First-principles data

## a-SiO$_2$ (4.1 OH/nm²), reaction [C2H3O2]* + MoO2Cl2 → Cl* + [C2H3O2]MoO2Cl at a full inhibitor layer of acetic acid (bound by AcOH + OH* → C2H3O2* + H2O; 3.4 per nm²), less one molecule per cell,, 1.45 nm² surface unit cell
rev-vdW-DF2//r²SCAN+rVV10 results
remark: not checked against measurements; one patch of a glass that a learned potential made; the slab has a lower form
transition-state energy (relative to the separated reactants): 0.81 eV
activation barrier (from the adsorbed state): 1.44 eV
reaction energy (from the separated reactants to the adsorbed products): -0.56 eV
reaction energy (from the separated reactants to the separated products): 0.28 eV

## clean (0001) facet of Ru, reaction Ru(tmm)(CO)3 → C7H5O3Ru* + H* (by C-H scission; Ru(tmm)(CO)3 = tricarbonyl(trimethylenemethane)ruthenium) at a full inhibitor layer of acetic acid (bound by AcOH → C2H3O2* + ½ H2; 7.6 per nm²), less one molecule per cell,, 1.57 nm² surface unit cell
rev-vdW-DF2//r²SCAN+rVV10 results
remark: not checked against measurements
transition-state energy (relative to the separated reactants): 1.83 eV
activation barrier (from the adsorbed state): 2.15 eV
shift of the transition-state energy by the inhibitor (inhibited less uninhibited surface, each at its best site): 4.87 eV
reaction energy (from the separated reactants to the adsorbed products): 1.43 eV